Calculated properties

We ran HSE on tetragonal Ag2GeMnS4 in I-4 and found that its calculated lowest direct bandgap is 2.32 eV and its calculated E_g (with SOC) is 2.31 eV.
When tetragonal BaCuFTe in P4/nmm is calculated with HSE, the calculated lowest direct bandgap is 1.89 eV. When it is measured, the band gap is 2.3 eV (298 K, bulk sample).
When orthorhombic Sb2Se3 in Pnma is calculated with HSE, the calculated lowest direct bandgap is 1.44 eV. Experimentally, Sb2Se3 (Pnma) has a smallest direct gap of 1.22 eV.
We ran HSE on Tl2CdSiTe4 in I-42m and found that its calculated lowest direct bandgap is 1.06 eV.
When ZrGeO4 in I41/a is calculated with HSE, the calculated lowest direct bandgap is 5.98 eV, the ρ is 6.07 g/cm^3 and the ΔE vs. competing phases is -15 meV atom⁻¹.
When SrTiV3O10 in P-1 is calculated with r²SCAN+U, the calculated lowest direct bandgap is 1.37 eV.
We ran HSE on orthorhombic MgMoO6Te in P2_12_12 and found that its calculated lowest direct bandgap is 4.27 eV.
We ran HSE on RbBS2 in R-3c and found that its calculated lowest direct bandgap is 3.86 eV and its calculated E_g (with SOC) is 3.86 eV.